Ba2GeTe5 (space group Cm, #8) was studied in r2SCAN+rVV10, where its non-polar reference's energy above the crystal equals 78.2 meV/atom.

Within r²SCAN, ZrRhSb (space group F-43m) is found to have a strongest Raman line of 207 cm-1, a strongest Raman line percent of area of 93, a strongest Raman line efficiency of 6200 ×10⁻⁹ per cm per sr, a total Raman efficiency of 6600 ×10⁻⁹ per cm per sr and a mean electronic permittivity of 15.08.

Within r²SCAN, La2MgO4 (space group Cmce, #64) is found to have a strongest infrared line of 201 cm-1, a strongest infrared line's intensity of 1258 km/mol, a total infrared intensity of 6102 km/mol and a highest polar longitudinal frequency of 703 cm-1.

Sr2ZnIrO6 (space group I4/m) was studied in r²SCAN, where its highest phonon frequency equals 767 cm-1, its mean phonon frequency equals 299 cm-1, its Debye temperature of the mean phonon frequency equals 574 K, its widest phonon gap equals 111 cm-1, its zero point energy equals 55.7 meV/atom and its isochoric specific heat at 298 K equals 0.385 J/(g K).